First-principles data

According to AM05, Bi substituting for Sc (BiSc) (8-fold site) in Sc5Si3 (P63/mcm, hexagonal) (3.33% Bi) has a density of electronic states g(E) within roughly 0.4 eV on either side of the Fermi level of 0.703 states/eV per atom.
At the rVV10 level, Bi substituting for Ta (BiTa) in 3R-TaSe2 (R3m, rhombohedral) (11.1% Bi) shows a density of electronic states g(E) within roughly 0.4 eV on either side of the Fermi level of 0.591 states/eV per atom.
According to DFT (r2SCAN), a neutral Hf-on-Nb antisite (HfNb) in Hf5NbN6 (R32, rhombohedral) (48-atom cell) has a density of electronic states g(E) within roughly 0.4 eV on either side of the Fermi level of 0.265 states/eV per atom.
According to MGGAC, YPtPdIn (P-3m1, trigonal) has a density of electronic states g(E) within roughly 0.4 eV on either side of the Fermi level of 0.515 states/eV per atom.